Q: What does r2SCAN+D3(BJ) give for ordered HfS₀.₂₅Se₁.₇₅ (No. 156)?
A: The formation enthalpy is -1.59 eV per atom.

Task: estimate the GGA-PBEsol result for W₅Pt (No. 65).
Answer: formation enthalpy 0.10 eV per atom

Task: estimate the DFT-LDA result for Hf₃Bi₂ (No. 166).
Answer: formation enthalpy -0.17 eV per atom

Q: What does rVV10 give for MgFePt₂ (No. 123)?
A: The formation enthalpy is -0.48 eV per atom.

Task: estimate the r2SCAN+D3(BJ) result for BaO₄ (No. 10).
Answer: formation enthalpy -1.06 eV per atom

Q: What does LDA+SOC give for AuIn₂AsTe₂ (No. 119)?
A: The formation enthalpy is -0.16 eV per atom.

Task: estimate the PET-OMat-S (machine-learned potential) result for In₂Ga₃AsBi₄ (No. 44).
Answer: formation enthalpy 0.01 eV per atom

Q: What does r²SCAN give for Ba₃Ca₃Bi₂SbH₃ (No. 155)?
A: The formation enthalpy is -0.96 eV per atom.

Q: What does SevenNet-0 (machine-learned potential) give for Co₂Si₂Ge (No. 164)?
A: The formation enthalpy is -0.34 eV per atom.

Task: estimate the GGA-PBEsol result for In3AlGaSb5 (Cm).
Answer: formation enthalpy -0.08 eV per atom

Q: What does GGA-PBEsol give for Li₂MgTiSe₄ (No. 82)?
A: The formation enthalpy is -1.11 eV per atom.

Q: What does r2SCAN+SOC give for HfTiCu (No. 107)?
A: The formation enthalpy is -0.13 eV per atom.

Task: estimate the MACE-MPA-0 (machine-learned potential) result for SnZrGe₂O₇ (No. 5).
Answer: formation enthalpy -2.18 eV per atom

Q: What does vdW-DF-cx give for ordered In₀.₂Ga₀.₆Al₀.₂Sb (No. 160)?
A: The formation enthalpy is -0.07 eV per atom.

Task: estimate the PET-OMAD-S (machine-learned potential) result for V₃Ag (No. 65).
Answer: formation enthalpy 0.13 eV per atom

Q: What does r2SCAN+rVV10 give for InGaAlP₃ (No. 186)?
A: The formation enthalpy is -0.49 eV per atom.

Q: What does r²SCAN give for CdYAl (No. 194)?
A: The formation enthalpy is -0.45 eV per atom.

Q: What does MACE-MPA-0 (machine-learned potential) give for Rh₄Ni (No. 87)?
A: The formation enthalpy is 0.01 eV per atom.

Task: estimate the r²SCAN result for PtZnGe₄N₄ (No. 132).
Answer: formation enthalpy 0.92 eV per atom

Task: estimate the MACE-MPA-0+D3(BJ) (machine-learned potential) result for LiBiOSe (P4/nmm).
Answer: formation enthalpy -1.26 eV per atom

Q: What does PET-OMat-S (machine-learned potential) give for Mn₃FeAl₄ (No. 123) (remark: doubtful: it relaxed to a cell whose proportions differ from the given one's by over 8%)?
A: The formation enthalpy is -0.30 eV per atom.

Task: estimate the MACE-MPA-0 (machine-learned potential) result for Sn₃Ge₃S₂Se₂Te₂ (No. 8).
Answer: formation enthalpy -0.26 eV per atom

Q: What does GGA-PBEsol give for In₂Au₂Pd (No. 164)?
A: The formation enthalpy is -0.22 eV per atom.

Task: estimate the r²SCAN result for Ti₂Al (No. 189).
Answer: formation enthalpy -0.28 eV per atom